DFT results

Calculations on an ordered alloy with Ge substituting for 1 of 16 Si atoms in Si (space group No. 227) (neutral Si15Ge supercell, space group F-43m, uniaxial tension along [111], all other stress components relaxed) with r2SCAN meta-GGA yield an E_strain at tensile strain ε = 1% of 1.2 meV atom⁻¹, an E_strain at tensile strain ε = 2.5% of 7.4 meV atom⁻¹, an E_strain at tensile strain ε = 5% of 28.7 meV atom⁻¹, an E_strain at tensile strain ε = 7.5% of 62.5 meV atom⁻¹, an E_strain at tensile strain ε = 10% of 107.1 meV atom⁻¹ and an E_strain at tensile strain ε = 12.5% of 160.4 meV atom⁻¹.

With r2SCAN meta-GGA, we obtain for TiSi2 (space group No. 70) (C54 structure, axes b < a < c, in compression along [001], other stresses relaxed) an elastic strain energy per atom under a compressive strain of 12% of 334.5 meV atom⁻¹ and an elastic strain energy per atom under a compressive strain of 14% of 468.9 meV atom⁻¹.

Calculations on Ir (space group No. 225) (under equibiaxial tensile strain in the (100) plane, relaxed along the normal) with r2SCAN meta-GGA (remark: past the first instability in r2SCAN) yield an energy relative to the unstrained crystal at 8% in-plane biaxial strain of 298.6 meV atom⁻¹, an energy relative to the unstrained crystal at 10% in-plane biaxial strain of 432.3 meV atom⁻¹, an energy relative to the unstrained crystal at 11.2% in-plane biaxial strain of 513.0 meV atom⁻¹, an energy relative to the unstrained crystal at 12% in-plane biaxial strain of 572.6 meV atom⁻¹, an energy relative to the unstrained crystal at 12.5% in-plane biaxial strain of 607.0 meV atom⁻¹ and an energy relative to the unstrained crystal at 13% in-plane biaxial strain of 640.2 meV atom⁻¹.

With r2SCAN meta-GGA, we obtain for an ordered alloy with Ga substituting for 1 of 4 In atoms in InP (space group No. 216) (electrically neutral P-43m cell of In3GaP4, shear loading along [11-2] on (111), fully relaxed apart from the imposed shear) an E_strain at shear strain γ = 42% of 245.8 meV atom⁻¹ and an E_strain at shear strain γ = 45.5% of 273.2 meV atom⁻¹.

With r2SCAN meta-GGA, we obtain for MoSi2 (space group No. 139) (C11b phase, strained along the (110) normal, no lateral cell relaxation) (remark: past the first instability in r2SCAN) an E_strain at tensile strain ε = 12% of 205.4 meV atom⁻¹, an E_strain at tensile strain ε = 15% of 295.8 meV atom⁻¹, an E_strain at tensile strain ε = 18% of 392.7 meV atom⁻¹, an E_strain at tensile strain ε = 21% of 492.8 meV atom⁻¹, an E_strain at tensile strain ε = 24% of 593.5 meV atom⁻¹ and an E_strain at tensile strain ε = 27% of 692.6 meV atom⁻¹.

With r2SCAN meta-GGA, we obtain for HfO2 (space group No. 14) (baddeleyite form with β = 100° and a < b < c, stretched by the same strain in all directions in the (001) plane, thickness unconstrained) an energy relative to the unstrained crystal at 0.8% in-plane biaxial strain of 2.0 meV atom⁻¹, an energy relative to the unstrained crystal at 2% in-plane biaxial strain of 12.4 meV atom⁻¹, an energy relative to the unstrained crystal at 4% in-plane biaxial strain of 47.8 meV atom⁻¹, an energy relative to the unstrained crystal at 5% in-plane biaxial strain of 72.9 meV atom⁻¹, an energy relative to the unstrained crystal at 5.5% in-plane biaxial strain of 86.9 meV atom⁻¹ and an energy relative to the unstrained crystal at 5.7% in-plane biaxial strain of 93.0 meV atom⁻¹.

Calculations on GaAs (space group No. 216) (under equibiaxial tensile strain in the (110) plane, relaxed along the normal) with r2SCAN meta-GGA yield an energy relative to the unstrained crystal at 12% in-plane biaxial strain of 257.4 meV atom⁻¹, an energy relative to the unstrained crystal at 14% in-plane biaxial strain of 332.6 meV atom⁻¹, an energy relative to the unstrained crystal at 16% in-plane biaxial strain of 411.4 meV atom⁻¹, an energy relative to the unstrained crystal at 18% in-plane biaxial strain of 492.1 meV atom⁻¹ and an energy relative to the unstrained crystal at 20% in-plane biaxial strain of 573.1 meV atom⁻¹.

Calculations on C (space group No. 227) (pure shear stress on the (001) plane in the [100] direction) with r2SCAN meta-GGA yield an E_strain at shear strain γ = 21% of 424.9 meV atom⁻¹, an E_strain at shear strain γ = 24.5% of 563.1 meV atom⁻¹ and an E_strain at shear strain γ = 28% of 712.7 meV atom⁻¹.

With r2SCAN meta-GGA, we obtain for an ordered alloy with Ga on 1 of 8 Al sites in AlN (space group P63mc) (wurtzite structure, neutral Al7GaN8 cell of symmetry P3m1, in shear on (10-10) along [-12-10], other stresses relaxed) an E_strain at shear strain γ = 21% of 164.4 meV atom⁻¹, an E_strain at shear strain γ = 24.5% of 211.2 meV atom⁻¹, an E_strain at shear strain γ = 26.2% of 234.3 meV atom⁻¹ and an E_strain at shear strain γ = 28% of 256.9 meV atom⁻¹.

With r2SCAN meta-GGA, we obtain for TiN (space group Fm-3m) (in shear on (110) along [1-10], other stresses relaxed) an E_strain at shear strain γ = 1.4% of 1.4 meV atom⁻¹, an E_strain at shear strain γ = 3.5% of 8.9 meV atom⁻¹, an E_strain at shear strain γ = 7% of 34.4 meV atom⁻¹ and an E_strain at shear strain γ = 10.5% of 75.0 meV atom⁻¹.

With r2SCAN meta-GGA, we obtain for SiC (space group No. 216) (stretched along [100], otherwise unconstrained) an E_strain at tensile strain ε = 1% of 1.1 meV atom⁻¹, an E_strain at tensile strain ε = 2.5% of 7.1 meV atom⁻¹, an E_strain at tensile strain ε = 5% of 28.8 meV atom⁻¹, an E_strain at tensile strain ε = 7.5% of 65.5 meV atom⁻¹, an E_strain at tensile strain ε = 10% of 117.1 meV atom⁻¹ and an E_strain at tensile strain ε = 12.5% of 183.4 meV atom⁻¹.

With r2SCAN meta-GGA, we obtain for an ordered alloy with B on 1 of 16 Ge sites in Ge (space group Fd-3m) (neutral Ge15B cell of symmetry F-43m, in tension along [111], other stresses relaxed) an E_strain at tensile strain ε = 14.4% of 164.3 meV atom⁻¹, an E_strain at tensile strain ε = 15% of 175.7 meV atom⁻¹, an E_strain at tensile strain ε = 15.6% of 187.3 meV atom⁻¹, an E_strain at tensile strain ε = 16.2% of 199.2 meV atom⁻¹ and an E_strain at tensile strain ε = 17.5% of 222.4 meV atom⁻¹.

With r2SCAN meta-GGA, we obtain for Al2O3 (space group No. 167) (corundum-type, isotropic in-plane tensile strain in (10-10), zero stress normal to the plane) an energy relative to the unstrained crystal at 0.8% in-plane biaxial strain of 1.8 meV atom⁻¹, an energy relative to the unstrained crystal at 2% in-plane biaxial strain of 11.1 meV atom⁻¹, an energy relative to the unstrained crystal at 4% in-plane biaxial strain of 42.6 meV atom⁻¹, an energy relative to the unstrained crystal at 6% in-plane biaxial strain of 91.8 meV atom⁻¹ and an energy relative to the unstrained crystal at 8% in-plane biaxial strain of 155.4 meV atom⁻¹.

Calculations on GaN (space group P63mc) (wurtzite structure, in shear on (10-10) along [0001], other stresses relaxed) with r2SCAN meta-GGA (remark: past the first instability in r2SCAN) yield an E_strain at shear strain γ = 35% of 389.5 meV atom⁻¹ and an E_strain at shear strain γ = 36.8% of 422.3 meV atom⁻¹.